LiLa3Ti4O12 (Cm) by DFT-PBEsol → DOS within ~0.4 eV of EF 0.311 states/eV per atom